Simulation summary

Li2HgGa2Br6 [P-1] / r²SCAN+rVV10 / quadrupole coupling size (Hg): 89.4 MHz / highest NQR line (Hg): 47.3 MHz
amorphous Ti0.9Ta0.1O2.05/InAlAs2 interface / r²SCAN with hybrid band edges (remark: a learned potential made the glass; this method failed its lab check) / electron barrier: 0.412 eV
orthorhombic Y5Pt2Au2 [Cmce], gold-197 Mössbauer spectra / r2SCAN / quadrupole splitting (Au): -1.76 mm/s / field gradient Vzz (Au): -16.5 ×10²¹ V/m² / field gradient's asymmetry (Au): 0.22
rhombohedral MnCr4Te8 [R-3m] / r²SCAN + SOC / orbital moments (spins along c, Mn): 0.025 μB / orbital moments (spins along a, Mn): 0.041 μB
orthorhombic Mn2N [Cmcm] / r2SCAN / elastic constant (C11): 281 GPa / elastic constant (C12): 56.8 GPa / elastic constant (C13): 28.8 GPa / elastic constant (C22): 262 GPa / elastic constant (C23): 16.7 GPa / elastic constant (C33): 306 GPa
orthorhombic ZnMoTeO6 [P21212], Mo_Te, growth conditions giving the lowest defect formation energy / r²SCAN+rVV10 with HSE06 band edges (remark: further charges may be stable) / formation energy with Fermi level at valence band top (charge +1): -0.40 eV
hexagonal SrRh6As4 [P-6m2] / r2SCAN / lowest plasmon: 18.60 eV / width of hyperbolic range: 0.00 eV
tetragonal La2RhIrAs2O2 [P-4m2] / r2SCAN / field gradient Vzz (Ir): 2.20 ×10²¹ V/m² / field gradient's asymmetry (Ir): 0.00 / quadrupole coupling size (Ir): 43.5 MHz / highest NQR line (Ir): 21.7 MHz
orthorhombic CoRu [Pmma] / r²SCAN + SOC / orbital moments (spins along a, Ru): 0.007 μB
tetragonal AgIn2AsS2 [I-4m2], Mn_In, growth conditions giving the lowest defect formation energy / r²SCAN+rVV10 with HSE06 band edges / formation energy with Fermi level in mid gap: 1.04 eV
In7IrTaO8 [F-43m] / r2SCAN / band centre from the valence band top (filled shells, In 5s): -5.48 eV / band centre from the valence band top (filled shells, In 5p): -4.62 eV / band centre from the valence band top (filled shells, Ir 5d): -2.97 eV
bilayer with PtSeS on top of lead iodide / r²SCAN+rVV10 with HSE06 band edges / electron barrier from the lower sheet into the upper: -0.242 eV
tetragonal Au2InTe4 [I41/amd], gold-197 Mössbauer spectra / r²SCAN+rVV10 / quadrupole splitting (Au): 2.21 mm/s / field gradient Vzz (Au): 20.8 ×10²¹ V/m² / field gradient's asymmetry (Au): 0.12
monoclinic Co2Rh [C2/m] / r²SCAN + SOC / orbital moments (spins along [1 0 0.73], Rh): 0.065 μB / orbital moments (spins along [−0.13 0 1], Rh): 0.061 μB
orthorhombic RbVO3 [Pbcm], holes in the valence band / HSE06 + SOC (remark: The holes are so heavy that they may hop rather than move in bands, which the calculation assumes) / Seebeck coefficient at 600 K (doping 1e+18 per cm³): 859 μV/K / Seebeck coefficient at 600 K (doping 1e+19 per cm³): 660 μV/K / Seebeck coefficient at 600 K (doping 1e+20 per cm³): 462 μV/K / Seebeck coefficient at 600 K (doping 1e+21 per cm³): 264 μV/K
tetragonal Ni5Pt4Au [P4/mmm] / r2SCAN / field gradient Vzz (Au): 6.83 ×10²¹ V/m² / field gradient's asymmetry (Au): 0.00 / quadrupole coupling size (Au): 90.3 MHz / highest NQR line (Au): 45.1 MHz
alpha-NaFeO2-type SrHfN2 [R-3m], V_N / DD-RSH-CAM / transition level above valence band (+3/+2): 0.60 eV / transition level below conduction band (+3/+2): 0.67 eV
a-S0.71Sb0.18Si0.11 / HSE06 (remark: a learned potential made the glass; the network and its density may be an artifact of the potential) / calculated gap without tail states: 2.931 eV
orthorhombic LaCo4Al [Cmmm] / r²SCAN + SOC / magnetic anisotropy constant: 0.042 MJ/m³ / magnetic anisotropy energy: 0.0062 meV per magnetic atom
Rb2Au2UTe4 [C2/m] / r²SCAN+rVV10 / quadrupole coupling size (Au): 520 MHz / highest NQR line (Au): 264 MHz
orthorhombic FePSe [Pmn21] / r²SCAN + SOC / orbital moments (spins along c, Fe): 0.022 μB / orbital moments (spins along c, Se): 0.003 μB / orbital moments (spins along a, Fe): 0.018 μB / orbital moments (spins along a, Se): 0.001 μB
hexagonal BaFe12O19 [P63/mmc] / r²SCAN + SOC / magnetic anisotropy constant: 0.25 MJ/m³ / magnetic anisotropy energy: 0.046 meV per magnetic atom; vs experiment: magnetic anisotropy constant 0.33 MJ/m³ (M-type hexaferrite, 298 K)
tetragonal LaAu2GeSi [I4mm] / r2SCAN / field gradient Vzz (Si): 1.40 ×10²¹ V/m²
monoclinic Na3Ca2ZrO6 [C2/m] / HSE06 / calculated band gap: 0.11 eV
rhombohedral Ag3NSeO3 [R3c] / r2SCAN / rms displacement along one axis at 0 K (Ag): 0.051 Å / rms displacement along one axis at 0 K (N): 0.060 Å / rms displacement along one axis at 0 K (Se): 0.039 Å / rms displacement along one axis at 0 K (O): 0.067 Å
MnRh4Al3 [Pmmm] / r²SCAN + SOC / magnetic anisotropy constant: 0.073 MJ/m³ / magnetic anisotropy energy: 0.049 meV per magnetic atom / magnetic anisotropy field: 0.37 T / magnetic hardness parameter: 0.61 / bound on the energy product: 50 kJ/m³
orthorhombic Pu2F5 [Ibam] / HSE06 / calculated band gap: 0.20 eV
molybdenite (MoS2) [P63/mmc], Bi_Mo, growth conditions giving the lowest defect formation energy / r²SCAN+rVV10 with HSE06 band edges / formation energy with Fermi level in mid gap: 4.21 eV
Sr6CaMg2 [C2/m] / r2SCAN / resistivity times mean free path along worst axis: 48.3 ×10⁻¹⁶ Ω m²
monoclinic MnNi2Zn2 [C2/m] / r²SCAN + SOC / orbital moments (spins along [0.28 0 1], Mn): 0.016 μB / orbital moments (spins along [0.28 0 1], Ni): 0.017 μB / orbital moments (spins along b, Mn): 0.016 μB / orbital moments (spins along b, Ni): 0.020 μB
tetragonal SrAu2O4 [I41/a] / r2SCAN / electron polaron mass: 4.1 m_e
orthorhombic AuGeS [Pmn21], gold-197 Mössbauer spectra / r2SCAN / quadrupole splitting (Au): -0.93 mm/s / field gradient Vzz (Au): -8.66 ×10²¹ V/m² / field gradient's asymmetry (Au): 0.25